When MgSc2Hf (R-3m, rhombohedral) is calculated with PBEsol, the formation energy is 0.01 eV per atom.